First-principles data

Q: What does r2SCAN+rVV10 give for MoPdP₂ (#194)?
A: The electronic DOS in a window of about ±0.4 eV centered on the Fermi energy is 0.311 states/eV per atom.

Q: What does SevenNet-l3i5 (machine-learned potential) give for a B substitutional on N (B_{N}) in SiN₂ (#205) (1 in 16)?
A: The energy of substitution is 2.2 eV.

Q: What does PBEsol give for hexagonal zirconium(II) oxide?
A: The electronic DOS in a window of about ±0.4 eV centered on the Fermi energy is 0.107 states/eV per atom.

Q: What does N12 give for a 2D form of TiZrI₄?
A: The CBM depth below vacuum is 3.5 eV.

Task: estimate the r2SCAN result for Ga₂Ag₂ZrMg₂ (#12).
Answer: reflectance at 589 nm 47.38 %, index of refraction at 193 nm 0.792 and extinction coefficient at 193 nm 1.803

Task: estimate the optPBE-vdW result for a 2D form of niobium(IV) fluoride (#139) (3 layers) (remark: doubtful: the average over energy may be far from the value at the Fermi level itself, and can even change the other way).
Answer: electronic DOS in a window of about ±0.2 eV centered on the Fermi energy 0.573 states/eV per atom

Q: What does PBEsol give for trivanadium silicide (#225)?
A: The electronic DOS in a window of about ±0.4 eV centered on the Fermi energy is 1.073 states/eV per atom.

Task: estimate the r2SCAN result for SnGe₄C₂Si (#82).
Answer: formation energy per atom 0.5 eV/atom